First-principles data

Crystal, System, Method, Remark, Result
bare Ru(0001), "reaction RuO4 → RuO3* + O* at a full inhibitor layer of 1-hexyne (bound by BuCCH → C6H9* + ½ H2; 6.3 per nm²), less one molecule per cell,, 1.57 nm² cell", optB88-vdW//r2SCAN+rVV10, "not checked against measurements; the inhibitors move aside, over an unknown barrier", reaction energy from the separated reactants to the adsorbed products -2.04 eV
Cl-passivated Si(100)-2×1 with each dimer atom bonded to one Cl, "reaction Ru(PhEt)(Et-chd) → Ru(PhEt)* + Et-chd (Ru(PhEt)(Et-chd) = (1-ethyl-1,4-cyclohexadiene)(ethylbenzene)ruthenium), 1.18 nm² cell", HSE06-D3(BJ)//r2SCAN+rVV10, not checked against measurements, reaction energy from the separated reactants to the adsorbed products 0.41 eV; energy of the separated products relative to the separated reactants 0.98 eV; gaseous product desorption energy 0.58 eV